Simulation summary

| crystal | case | functional | remark | result |
|---|---|---|---|---|
| amorphous SiO2 after drying, with 1.4 free OH/nm² and exposed, strained Si centers | C atom (in C2H3O2; bonded to 3 H and C) of reacted acetic acid (split into C2H3O2 (on Si) and H (on O)), coverage 0.69 per nm² | HSE06 ΔSCF on r²SCAN+rVV10 geometries | its lab check passed, but had no case like this; one small patch, and a learned potential made the glass; the surface is metastable, as it has a lower form; other products may be lower | core-level C 1s binding energy (from the vacuum level of the adsorbate-free surface, calibrated to one measured line) 291.63 eV |
| O(2×2)/Ru(0001) surface with hcp-site O at 1/4 ML coverage | C atom (bonded to 2 O and C) of intact adsorbed CF3COOH, coverage 0.99 per nm² | r²SCAN ΔSCF on r²SCAN+rVV10 geometries | its lab check passed, but had no case like this | core-level C 1s binding energy (from the Fermi level, calibrated to one measured line) 287.68 eV |
| bare Mo(110) slab | C atom (bonded to 3 H and C) of intact adsorbed SiMe3(OEt), coverage 0.89 per nm² | r²SCAN ΔSCF on r²SCAN+rVV10 geometries | its lab check passed, but had no case like this | core-level C 1s binding energy (from the Fermi level, calibrated to one measured line) 285.23 eV |